clean amorphous InGaZnO4 surface, N atom (in C9H17N2Zr; bonded to 2 C and Zr, and to Zn of the surface; one of 2 alike) of reacted ZrCp(NMe2)3 (split into C9H17N2Zr (on O and Zn) and C2H6N (on Ga)), adsorbed at an areal density of 0.86/nm²
functional: HSE06 ΔSCF on r²SCAN+rVV10 geometries
remark: its lab check passed, but had no case like this; one small patch, and a learned potential made the glass; other products may be lower
N 1s BE (vs. E_vac of the adsorbate-free surface, one-point calibration to experiment): 404.77 eV

gaseous As(CF3)3, name: tris(trifluoromethyl)arsine
functional: binary-encounter-Bethe (BEB) theory on Hartree-Fock orbitals with an ωB97M-V threshold
remark: not checked against measurements
electron-impact TICS at 12 eV: 0.0708 Å²
electron-impact TICS at 15 eV: 0.431 Å²
electron-impact TICS at 20 eV: 1.42 Å²
electron-impact TICS at 30 eV: 5.48 Å²
electron-impact TICS at 50 eV: 10.8 Å²
electron-impact TICS at 70 eV: 13.2 Å²

a-InGaZnO (In:Ga:Zn = 3:1:1), In atom (bonded to 5 O; to 6 O without the defect; 3.64 Å from the defect) at an O vacancy holding one H (charge -1; as H on metal; the missing O was bonded to 3 In; nearest metals In at 1.8 Å, In at 2.0 Å, In at 2.5 Å, Zn at 2.6 Å and In at 3.6 Å)
functional: r2SCAN
remark: not checked against measurements; a learned potential made the glass; metals trap two of the electrons, and in HSE06 such forms are almost never as stable as charge +1; without the cell's charged background, about 0.2 eV higher per unit of positive charge; with the core hole its sign may differ
In 1s binding energy shift without final-state effects, relative to the In average in the defect-free film: 0.21 eV
In 1s binding energy shift without final-state effects, relative to the same atom in the absence of the defect: 0.04 eV

surface-hydroxylated m-HfO2(-111) (2.3 OH_t and 2.3 OH_br per nm²), C atom (in C3H9HfNO; bonded to 2 H, N and C) of the adsorbed product of the step (O)2Hf(NEtMe)2* + H2O → (O)2Hf(NEtMe)(OH)* + HNEtMe (earlier: Hf(NEtMe)4 binds at O-H and loses NEtMe as HNEtMe, then the grafted group loses NEtMe as HNEtMe to another O-H), adsorbed at an areal density of 0.76/nm²
functional: HSE06 ΔSCF on r²SCAN+rVV10 geometries
remark: its lab check passed, but had no case like this; the product may have lower forms
C 1s BE (vs. E_vac of the adsorbate-free surface, one-point calibration to experiment): 290.82 eV